Task: estimate the r2SCAN+rVV10 result for a free-standing (001) film of 6 cation layers cut from polar orthorhombic (Pca21) HfO2 (polar axis c, with 2 HCl taken up on each face per 26 Å² cell, faces named by its polarization as cut) (remark: not checked against measurements; the film left that phase as it relaxed, and what it became depends on the search).
Answer: excess stress per surface in the direction of the 5.01 Å cell edge (positive values tensile) -11.91 N/m, excess in-plane normal force per unit width per face perpendicular to the 5.01 Å cell edge (positive in tension) -2.74 N/m and absolute off-diagonal in-plane component of the excess stress tensor per face, with one axis along the 5.01 Å cell edge 0.02 N/m